First-principles data

Task: estimate the r2SCAN+D3(BJ) result for Ag6SiSO8 (space group I41/amd).
Answer: E_form -1.09 eV per atom

Q: What does PET-OMat-S (machine-learned potential) give for Li substituting for Cd (site 5 of 5) in Cd5Zn2Se3Te4 (space group P1) (1 in 10)?
A: The energy of substitution is -0.53 eV.

Task: estimate the HISS result for tetragonal ordered Hf0.4Zr0.6N (space group #139).
Answer: DOS within ~0.2 eV of EF 0.268 states/eV per atom

Task: estimate the OFR2 result for a neutral Zn vacancy (4-fold site) in Sr2Ag4Zn3In (space group P-4m2) (30-atom cell).
Answer: DOS within ~0.4 eV of EF 0.469 states/eV per atom

Q: What does DFT-LDA give for In_Ga (next to 2 As and 2 Bi) in monoclinic As3 Bi1 Ga4 (space group #5) (1 out of 24)?
A: The calculated energy gap between occupied and unoccupied states is 0.000 eV.

Q: What does DFT-LDA give for Al_Ag in Ag (1 out of 27) (remark: doubtful)?
A: The DOS within ~0.4 eV of EF is 0.315 states/eV per atom.

Task: estimate the r²SCAN result for a neutral Sr vacancy (next to 4 Br and 3 Cl) in SrClBr (space group Pm) (24-atom cell).
Answer: average outward movement of the atoms coordinating the defect site -0.170 angstrom and maximum change in position of a host atom 2.341 angstrom

Task: estimate the PET-MAD-S 1.6 (machine-learned potential) result for neutral V_Ga (5-fold site) in tetragonal ordered BaIn0.5Ga1.5Ge2 (space group #115) (30-atom cell, chemical potentials of the pure elements).
Answer: formation energy E_f 0.76 eV